Formula; Symmetry; Case; Method; Remark; Result
B2 YCd; Pm-3m; -; r2SCAN meta-GGA; -; bulk elastic modulus 62 GPa
lead indium telluride (PbInTe2); R-3m; (21-34) facet; r2SCAN+rVV10; -; vacuum work function 4.34 eV
calcium palladium nitride (Ca3PdN); Pm-3m; (221) facet; r2SCAN meta-GGA; -; γ_surf 0.84 J m⁻²
palladium silicide (Pd5Si2); C2/c; (311) facet; r2SCAN meta-GGA; -; γ_surf 1.52 J m⁻²
Sr-Ir compound Sr2Ir; Fm-3m; -; r2SCAN meta-GGA; -; net magnetization 0.00 Bohr magnetons per atom
GaSrAsO; Cmcm; -; r2SCAN+rVV10; -; mean atomic volume 19.1 Å3/atom
Ba4Y2O7; P21/c; -; r2SCAN meta-GGA; -; mean atomic volume 19.0 Å3/atom
Cu2MnSn; Fm-3m; (331) surface; r2SCAN meta-GGA; -; γ_surf 1.04 J m⁻²
calcium zinc aluminum oxide (Ca3ZnAl4O10); Pca21; -; G0W0 from r2SCAN (with r2SCAN's spin-orbit coupling added); -; "calculated lowest direct G₀W₀ quasiparticle gap including SOC 6.51 eV; calculated difference between the direct and fundamental band gaps (G0W0+SOC) 0.03 eV"
SrNi2(AsO4)2; R-3; (0001) surface; r2SCAN+U; -; "semilocal EA 2.08 eV; ionization potential (semilocal DFT) 5.78 eV"
Mo3Se3Br; R-3; -; r2SCAN meta-GGA; the magnetic order is undecided; "largest atomic magnetic moment 0.16 μ_B; μ0M 0.00 T; modulus of the electron spin polarization P(EF) 0.00 %; energy by which FM order is favored over the best competing order -1 meV per magnetic atom"
YCoSn; Pnma; no spin; r2SCAN+rVV10; -; formation energy -0.45 eV atom⁻¹